First-principles data

We ran the Boltzmann equation for a metal (r2SCAN, scaled by Ziman's formula, with PBEsol's spin-orbit correction) on Ta3Mo5 (Immm) and found that its electrical resistivity due to phonon scattering at 77 K in the Ziman approximation, using r2SCAN with any correction for spin-orbit interaction is 0.63 μΩ cm.

We ran DFT (r2SCAN) on KCuO (I4/mmm) and found that its clamped-ion dielectric permittivity ε(∞) is 3.68, its frequency of the lowest Γ-point optical mode is 61 1/cm, its max. Gamma-point phonon frequency (incl. LO/TO splitting) is 637 1/cm, its lowest IR-active phonon frequency is 114 1/cm and its zero-frequency birefringence is 0.278.